First-principles data

crystal  space group  system  lab value  functional  remark  top zone-centre optical mode [cm^-1]
Cs₂BaMgI₂Br₄  No. 139  -  -  r2SCAN  without LO-TO splitting  233
LiZnPSe₄  No. 82  -  -  MACE-MPA-0 (machine-learned potential)  without LO-TO splitting  372
tin lead silicide Sn₈PbSi  No. 82  -  -  PET-OMAD-S (machine-learned potential)  without LO-TO splitting  303
InAl₂As₂P  No. 156  -  -  r2SCAN  without LO-TO splitting  389
Mg₂Sn₂GeO₈  No. 5  -  -  PBEsol  without LO-TO splitting  678
calcium lead oxide Ca₃PbO₅  No. 215  -  -  r2SCAN  without LO-TO splitting  596
Zr-Cu-Al compound ZrCuAl₂  No. 63  -  -  PBEsol  without LO-TO splitting  389
Sn₃GeS₂Se₆  No. 156  +1.2% uniaxial deformation along [1-100]  -  r2SCAN+D3(BJ)  without LO-TO splitting  330
RbHS  No. 63  (001) in-plane biaxial strain of +1%  -  PBEsol  without LO-TO splitting  2539
RbCaH₂F  No. 123  -  -  r2SCAN+D4  without LO-TO splitting  1161
KTlH2Br4  I422  -  -  B3LYP  without LO-TO splitting  739
Sc4PAs3  Cmmm  -  -  r2SCAN  without LO-TO splitting  299
hafnium titanium aluminum boride HfTi₂AlB  No. 123  -  -  PET-MAD-S 1.6 (machine-learned potential)  without LO-TO splitting  658
TlVBr6  C2/m  -  -  PBEsol  without LO-TO splitting  230
rutile SnO2  P42/mnm  +2.4% shear strain between [001] and [110]  unstrained SnO2 (rutile, P42/mnm): highest zone-centre phonon 782 cm⁻¹ (single crystal, B2g)  r2SCAN  without LO-TO splitting  764
Si₅C₃  No. 160  -2% uniaxial deformation along [0001]  -  MACE-MPA-0 (machine-learned potential)  without LO-TO splitting  694